With r2SCAN+rVV10 with HSE06 band edges, we obtain for R-3m KHoS2(0001) on Pnma TlF3(101) (remark: 4f levels left out) a hole barrier from KHoS2 into TlF3 of 3.77 eV and an electron barrier from TlF3 into KHoS2 of 3.71 eV.

With r2SCAN+rVV10, we obtain for lithium (100)/platinum silicide (011), coincidence cell 2 an ideal work of separation of 2.22 J/m2, a shortest distance across the interface of 2.45 Å and a contact potential difference V_CPD of -1.91 eV.

Calculations on VTc (110)/Ba3W2O9 (01-12) with r2SCAN+rVV10 (remark: this method failed a lab check: work of separation) yield an ideal work of separation of 1.22 J/m2.

With r2SCAN+rVV10 with HSE06 band edges, we obtain for a rhombohedral gallium oxide (01-12)/trigonal silica (10-10) heterostructure a hole barrier from Ga2O3 into SiO2 of 0.586 eV and an electron barrier from SiO2 into Ga2O3 of -2.64 eV. Experiment gives the interface of Ga2O3 with SiO2 a conduction band offset of 2.9 eV (SiO2's edge is the higher, XPS). Experiment gives the interface of Ga2O3 with SiO2 (amorphous) a valence band offset of 1 eV (Ga2O3's edge is the higher, film, PECVD SiO2).

With r2SCAN meta-GGA, we obtain for niobium on top of InGaAs2 (001) an interface energy E_int of 0.122 J/m2.

With r2SCAN meta-GGA, we obtain for manganese aluminum silicide (MnAl2Si) in P4_2/mnm a volume of 15 Å3/atom.

With r2SCAN+rVV10 with HSE06 band edges, we obtain for hexagonal carbon (0001) deposited on CaO2H2 (0001) (remark: this method failed a lab check: a barrier's change between two metals on one substrate) a Φ_Bn of 4.36 eV and a Φ_Bp of 1.78 eV.

With r2SCAN+rVV10, we obtain for silver hexafluoroantimonate (100)/cubic gallium nitride (100) an ideal work of separation of 1.20 J/m2, a shortest distance across the interface of 2.01 Å and a potential step due to the interface dipole of 0.878 eV.

Calculations on zirconium oxysulfide (110)/RbLuO2 (0001) with r2SCAN+rVV10 yield an ideal work of separation of 0.367 J/m2, a shortest distance across the interface of 2.99 Å and a potential step due to the interface dipole of 2.55 eV.

Calculations on Fm-3m ZrN(100) on I-4 BAsO4(100) with r2SCAN+rVV10 with HSE06 band edges (remark: this method failed a lab check: a barrier's change between two metals on one substrate) yield a Φ_Bn of 2.33 eV and a Φ_Bp of 4.41 eV.

Calculations on a tungsten disulfide/titanium nitride bromide heterobilayer with HSE06 with r2SCAN's spin-orbit shift yield a calculated band gap E_g of TiNBr of 1.60 eV and a calculated band gap E_g of WS2 of 2.04 eV.

With HSE06 hybrid DFT, we obtain for zinc-blende ZnS in F-43m (remark: or more) a smallest HSE06 direct gap between the first and second conduction bands near the band edge of 3 eV.